Simulation summary

| Compound | Case | Method | Remark | Result |
|---|---|---|---|---|
| bare RuAl(110) | O atom (bonded to C, and to Al and Ru of the surface) of intact adsorbed HCHO, coverage 1.00 per nm² | r²SCAN ΔSCF on r²SCAN+rVV10 geometries | not checked against measurements | O 1s core-level shift (CLS) from O bound to C in gas-phase HCHO after conversion to the vacuum scale by adding the adsorbate-free surface's work function -3.58 eV; initial-state contribution to the O 1s core-level shift relative to O bonded to C in gas-phase HCHO, with the work function of the adsorbate-free surface added 0.89 eV; core-hole screening part of the O 1s CLS relative to O bonded to C in an isolated HCHO molecule, with the pre-adsorption surface work function added to the binding energy -4.47 eV |
| m-ZrO2(010) with TiN(001) top and bottom electrodes and 5.5 additional O atoms per nm² | O atom (bonded to 1 Ti at 2.01 Å and 3 Zr at 2.30 to 2.48 Å; 4.0 Å from the defect's centre; 2.1 Å into the monoclinic ZrO2(010) from the electrode's outer plane) at an O vacancy (2.0 Å into the monoclinic ZrO2(010) from the electrode's outer plane) in a stack | PBEsol ΔSCF on r²SCAN geometries | atoms' shifts narrowly missed their lab check; one small model of the interface; includes a wider rearrangement of the stack; atoms move off their sites; the defect has rebonded away from its first site; the shift's zero is unsure by a few tenths of an eV | ΔEB(O 1s) with respect to the mean EB 3 to 5.5 Å from the metal in monoclinic ZrO2(010) without the defect -0.55 eV; O 1s core-level shift in the initial-state approximation, referenced to the average over sites 3–5.5 Å from the metal in defect-free m-ZrO2(010) -0.02 eV; final-state part of the O 1s CLS vs. the mean line in pristine m-ZrO2(010) at 3–5.5 Å from the metal -0.53 eV |
| Cu(111) (clean surface) | O atom (bonded to 3 Cu of the surface) of reacted O3 (split into O2 (on Cu) and O (on Cu)), coverage 1.14 × 10¹⁴ cm⁻² | RPBE ΔSCF on r²SCAN+rVV10 geometries | not checked against measurements; other products may be lower | O 1s binding energy plus the adsorbate-free surface's work function, minus the same level's binding energy for O bonded to O in gas-phase O3 -8.16 eV |
| amorphous 1:2:1 indium-gallium-zinc oxide | O atom (of those within 4 Å) whose 1s level changes most at an O vacancy holding two H (charge 0) | LAK ΔSCF on r²SCAN geometries | not checked against measurements; a learned potential made the glass; some sites include a lasting rearrangement of the glass | average O 1s chemical shift from the mean oxygen binding energy in the defect-free film (4 sites) -0.52 eV; O 1s core-level binding energy shift relative to the O average in the defect-free film (minimum over 4 sites) -0.83 eV; XPS binding-energy shift of O 1s from the oxygen average in the defect-free film (highest value among 4 sites) 0.00 eV; 1-sigma scatter of the oxygen 1s core-electron binding energy shift (ΔCEBE) across 4 sites 0.38 eV |
| Al2O3 on the Ga-terminated GaAs(001) surface | O atom (bonded to 1 Ga at 1.85 Å and 2 Al at 1.88 to 1.92 Å; 1.1 Å into the amorphous Al2O3 from the interface) in a stack | r²SCAN ΔSCF on HSE06 geometries | atoms' shifts narrowly missed their lab check; one small model of the interface | oxygen 1s binding energy minus its average over the interior of the amorphous Al2O3 layer -1.10 eV |
| amorphous 2:1:1 indium-gallium-zinc oxide | O atom (neighbours In at 2.15 Å (which has 5 O), In at 2.17 Å (6 O), In at 2.18 Å (6 O), In at 2.45 Å (6 O)), quenched structure 4, no defects | r²SCAN ΔSCF | not checked against measurements; a learned potential made the glass | O 1s XPS binding energy shift vs. the mean over O atoms in the defect-free film -0.56 eV |
| a-InGaZnO4 model prepared by cooling at 270 K/ps | O atom (neighbours Ga at 1.85 Å (which has 4 O), Ga at 1.89 Å (4 O), In at 2.09 Å (5 O)), quenched structure 6, no defects | LAK ΔSCF on r²SCAN geometries | not checked against measurements; a learned potential made the glass | O 1s XPS binding energy shift vs. the mean over O atoms in the defect-free film 0.45 eV |
| amorphous 3:2:1 indium-gallium-zinc oxide | O atom (neighbours In at 2.19 Å (which has 6 O), In at 2.19 Å (5 O), In at 2.23 Å (5 O), In at 2.50 Å (6 O), In at 2.54 Å (5 O); 2.64 Å from the defect) at interstitial H (charge -1; as H on metal; nearest metals In at 1.7 Å, In at 2.0 Å, Ga at 2.6 Å, Ga at 2.7 Å and Ga at 3.5 Å) | r²SCAN ΔSCF | not checked against measurements; a learned potential made the glass; usually not the lowest form at this charge; without the cell's charged background, about 0.2 eV higher per unit of positive charge | O 1s XPS binding energy shift vs. the mean over O atoms in the defect-free film -0.20 eV |